Simulation summary

Formula, Space group, System, Method, Remark, Result
ordered In₀.₅Ga₀.₅S₀.₅Te₀.₅, "R3m, no. 160", "isolated sheet, thickness 1 layer", rVV10, -, harmonic mean of the directional hole effective masses 0.196 m0
Hf₃Ba₂O₈, "C2/m, no. 12", -, OFR2, doubtful, harmonic mean of the directional hole effective masses 2.805 m0
NbCuO₃, "P2₁/c, no. 14", -, SG4, doubtful, harmonic mean of the directional hole effective masses 2.361 m0
HBiSe₂O₆, "Cmc2₁, no. 36", -, HSE06+D3(BJ), doubtful, harmonic mean of the directional hole effective masses 2.608 m0
Ge4BiSb3S4Te6, Cm, -, rev-vdW-DF2, -, "harmonic mean of the directional hole effective masses 0.455 m0; energy of mixing ΔE_mix (reference states: Ge₂Bi₂S₂Te₃ and Ge₂Sb₂S₂Te₃, both in space group R3m) 3.131 meV atom⁻¹"
Cu4Zn2SiGeS8, Amm2, -, HLE16, -, harmonic mean of the directional hole effective masses 0.735 m0
InSn₂SbSe₅, "Cmc2₁, no. 36", -, LDA, -, harmonic mean of the directional hole effective masses 0.403 m0
BiTe2, C2/m, "sheet, 1 layer", PBEsol+D3(BJ), -, harmonic mean of the directional hole effective masses 0.172 m0
Al4ZrSiO10, Amm2, -, PBEsol, -, harmonic mean of the directional hole effective masses 1.285 m0; Hill shear modulus 90.81 GPa; polycrystalline Young's modulus (Hill) 235.5 GPa; maximum phonon frequency at Γ (simulation cell) 908.4 1/cm; Poisson's ratio (Voigt–Reuss–Hill average) 0.297; longitudinal sound velocity v_l (polycrystalline) 8.934 km/s
Zn₃MgCsP₃, "Pmm2, no. 25", -, r2SCAN, -, harmonic mean of the directional hole effective masses 0.450 m0
zinc-blende MgSe, F-43m, -, WC, -, harmonic mean of the directional hole effective masses 0.489 m0
Ag4Ga4Se3S5, P1, -, PBEsol+D3, -, harmonic mean of the directional hole effective masses 0.328 m0